crystal  symmetry  case  method  remark  result
monoclinic HfO2  P21/c  Te on O's site, on the O site with 4 Hf neighbours at a mean 2.20 Å, net spin 0 μB at charge +6 and 1 μB at charge +5  HISS  it has rearranged away from the named sites; one charge is never the lowest (negative U); an unsure charge correction; one vibration describes it poorly; such barriers missed their lab check, and real ones can be far lower  Marcus electron-capture barrier, q = +6 0.77 eV
c-silicon  -  N-Sb pair (Nᵢ–Sb_Si), net spin 1 μB at charge +1 and 0 μB at charge 0  HISS  such barriers missed their lab check, and real ones can be far lower  Marcus barrier for hole capture in charge state 0 0.00 eV